LDA gives LaNi2Ga2 in I4/mmm an E_f of -0.6 eV per atom. r2SCAN predicts that Ti2TcCu in Fm-3m has an E_f of -0.3 eV per atom. r2SCAN gives ZrCuP in Pnma an E_f of -0.9 eV per atom. PBE predicts that TaPt3 in Pm-3m has an E_f of -0.5 eV per atom.